Calculated properties

the reaction RuCp(CO)* → Ru(Cp)* + CO* on Ru(10-15) by harmonic transition-state theory on optB88-vdW//rev-vdW-DF2 (remark: the same calculation in rev-vdW-DF2 missed its lab check on barriers) -> log10 of the rate constant of the forward reaction in s⁻¹ at 200 °C 10.2, log10 of the rate constant of the forward reaction in s⁻¹ at 300 °C 10.7, log10 of the rate constant of the forward reaction in s⁻¹ at 400 °C 11.1, log10(k$_{rev}$/s⁻¹) at 300 °C, per site at unit coverages 10.1
reaction Ir(EtCp)(CO)2* + H* → Ir(CO)2* + EtCpH* on Ir(111), EtCpH: 1-ethylcyclopentadiene by harmonic transition-state theory on RPBE//rev-vdW-DF2 (remark: the saddle is only one stage's, and another may be higher; DFT didn't follow the whole path) -> 200 °C forward rate constant per site at unit coverages, log10(k/s⁻¹) -5.0, 300 °C forward rate constant per site at unit coverages, log10(k/s⁻¹) -2.0, 400 °C forward rate constant per site at unit coverages, log10(k/s⁻¹) 0.1, log10(k$_{rev}$/s⁻¹) at 300 °C, per site at unit coverages -2.8
the reaction RhCp(CO)2* + O* → RhCp(CO)* + CO2* on Rh(111) by harmonic transition-state theory on RPBE//rev-vdW-DF2 (remark: a lower path, on which other bonds change too, may exist) -> 200 °C forward rate constant per site at unit coverages, log10(k/s⁻¹) -2.5, 300 °C forward rate constant per site at unit coverages, log10(k/s⁻¹) 0.2, 400 °C forward rate constant per site at unit coverages, log10(k/s⁻¹) 2.1, log10(k$_{rev}$/s⁻¹) at 300 °C, per site at unit coverages 1.5
the reaction Mo(N(CH3)2)* → Mo(CH3NCH2)* + H* on Si-terminated Mo3Si(110) by harmonic transition-state theory on r2SCAN+rVV10//rev-vdW-DF2 (remark: the same calculation in rev-vdW-DF2 missed its lab check on barriers; the barrier may be too low, as DFT didn't follow the whole path) -> log10 of the rate constant of the forward reaction in s⁻¹ at 200 °C 5.9, log10 of the rate constant of the forward reaction in s⁻¹ at 300 °C 7.3, log10 of the rate constant of the forward reaction in s⁻¹ at 400 °C 8.4, log10(k$_{rev}$/s⁻¹) at 300 °C, per site at unit coverages 10.2